Computed values

the study of a defect (r2SCAN, against HSE06's band edges, with one trapped carrier's self-interaction removed) predicts that interstitial H in Y2MoO6 (C2/c) has a defect's formation energy in mid-gap, under the growth that favours it of 0.09 eV.
r2SCAN meta-GGA predicts that La2MgSi2 (P4/mbm) (remark: +2.31 eV on another face) has an adsorption energy of H less that of S by r2SCAN of 1.77 eV.
G0W0 with spin-orbit coupling predicts that Be₂GeSiP₄ (I4̄) has a calculated band gap of 1.78 eV.
r2SCAN+rVV10 predicts that BiRbSe₂ (R3̄m) has a density of 5.94 g/cm³, an energy above competing phases of -43 meV/atom and a cohesive energy of 3.11 eV/atom.
HSE06+D3 predicts that W₇VS₁₆ (P6̄m2) has a density of 7.73 g/cm³ and an energy above competing phases of 27 meV/atom.
r2SCAN+rVV10 predicts that Cd3ZnTe4 (I-42m) has an elongation of the equilibrium shape of 1, a flatness of the equilibrium shape of 1.01, a share of the equilibrium shape on its main form of face of 65 %, a mean surface energy of the equilibrium shape of 0.39 J/m², a formation energy of a 5 nm particle of -0.412 eV per atom and a sphericity of the equilibrium shape of 0.91.
r2SCAN meta-GGA gives the (31-2) surface of Ti5Te8 (C2/m) a work function of 4.38 eV.
r2SCAN+rVV10 gives Ca4As2S (I-42d) a net magnetic moment of 0.00 μB per atom.